First-principles data

AlNi6Ge [P4/mmm] by r2SCAN → highest magnetic moment on any atom 0.33 μ_B, μ_0M 0.17 T, unsigned degree of spin polarisation at E_F 73 %, energy advantage of parallel spin alignment over the best alternative arrangement 12 meV per magnetic atom
Nb4CoSi [P4/mcc], (100) surface, no spin by PBEsol → WF 4.33 eV